DFT results

Al₅AsNP₃ [Imm2], (100) slab, 7.5 Å thick layer by PET-OMat-S (machine-learned potential) => surface energy 0.77 J m⁻²